crystal  system  functional  remark  result
MgO(111) (hydroxylated, bridging OH: 13.1 nm⁻²)  F atom (bonded to W; one of 6 alike) of intact adsorbed WF6, surface concentration Γ = 1.09 nm⁻²  PBEsol ΔSCF on r2SCAN+rVV10 geometries  not checked against measurements; at best metastable, as a reacted form is lower; a bond of the surface opens; less sure, as electrons probably drifted into a level that the hole pulls down  F 1s BE shift (reference: F attached to W in WF6 vapor) -6.08 eV
pristine (-111) facet of m-HfO2  F atom (bonded to C; one of 2 alike) of intact adsorbed CHF3, surface concentration Γ = 0.76 nm⁻²  HSE06 ΔSCF on r2SCAN+rVV10 geometries  not checked against measurements  F 1s BE shift (reference: F attached to C in CHF3 vapor) -0.37 eV
pristine (-111) facet of m-ZrO2  F atom (bonded to B, and to Zr of the surface; one of 2 alike) of intact adsorbed BF3, surface concentration Γ = 0.75 nm⁻²  PBEsol ΔSCF on r2SCAN+rVV10 geometries  not checked against measurements  F 1s BE shift (reference: F attached to B in BF3 vapor) -3.65 eV
trimethylsilylated α-cristobalite SiO2(101) (2.4 OSiMe3/nm², 2.4 OH/nm²)  F atom (in C4F6; bonded to C; F-C 1.31 Å; one of 3 alike) of reacted hexafluorobutadiene (turned into C5H3F6 (with CH3 from the slab, on Si)), surface concentration Γ = 0.61 nm⁻²  r2SCAN ΔSCF on r2SCAN+rVV10 geometries  not checked against measurements; one of several forms of this termination; other products may be lower  F 1s binding energy shift with respect to the mean F bonded to C in the free C4F6 molecule (6 atoms) -1.32 eV; initial-state F 1s core-level shift vs. F bonded to C in gas-phase C4F6, averaged over 6 such atoms -0.53 eV; final-state (screening) contribution to the F 1s binding-energy shift relative to F bonded to C in gaseous C4F6, averaged over 6 such atoms -0.79 eV